Q: What does r2SCAN meta-GGA give for ScCu₂₄Al₇ in Pm3̄m?
A: The formation energy from the elements is -0.17 eV/atom.

Task: estimate the r2SCAN meta-GGA result for Ba₂Sc₈Mg₇Zr₁₆C₁₉ in P3m1.
Answer: average volume per atom 18.4 Å³ per atom

Task: estimate the r2SCAN meta-GGA result for GaSi₄C₄N in C2.
Answer: total magnetic moment per atom 0.00 μB/atom

Task: estimate the r²SCAN+rVV10 result for Na₈Au₂Te₅Cl₃₀ in P1̄.
Answer: formation energy from the elements -1.20 eV/atom

Q: What does r²SCAN+rVV10 give for Bi3SbS6 in Pm?
A: The formation energy from the elements is -0.39 eV/atom.

Q: What does r²SCAN+rVV10 give for CdZn2MnN16H32Cl8 in P2/m?
A: The formation energy from the elements is -0.49 eV/atom.

Q: What does r2SCAN meta-GGA give for a neutral Ba-site vacancy in BaIrGe₃ in I4mm (Ba-rich)?
A: The energy of formation is 4.03 eV.

Q: What does r2SCAN meta-GGA give for CrB-type ScSi?
A: The formation energy from the elements is -0.87 eV/atom.

Task: estimate the r2SCAN meta-GGA result for OsIr₃ in P6₃/mmc.
Answer: shear modulus μ 155 GPa and Young's modulus (Y) 412 GPa

Q: What does HSE06 hybrid DFT give for Li₃TeF in Pm3̄m?
A: The theoretical min. direct gap is 3.60 eV and the theoretical band gap with SOC is 3.58 eV.

Q: What does r2SCAN meta-GGA give for ZnGa₂GeAsP₃ in Cm?
A: The shear modulus μ is 54 GPa and the Young's modulus (Y) is 133 GPa.

Task: estimate the r2SCAN meta-GGA result for PbTcO₃ in P31c.
Answer: average volume per atom 13.6 Å³ per atom

Task: estimate the r²SCAN+rVV10 result for the (100) surface of Sr2MgWO6 in I4/m.
Answer: surface formation energy 1.44 J/m2

Q: What does r2SCAN meta-GGA give for Au₂GaGe₃As in Fmm2?
A: The theoretical E_g is 0.00 eV.

Task: estimate the r2SCAN meta-GGA result for Cd3MoN4 in I-42m.
Answer: formation energy from the elements -0.04 eV/atom

Q: What does DFT (PBEsol) give for RhIr₄ in I4/m?
A: The shear modulus μ is 230 GPa and the Young's modulus (Y) is 572 GPa.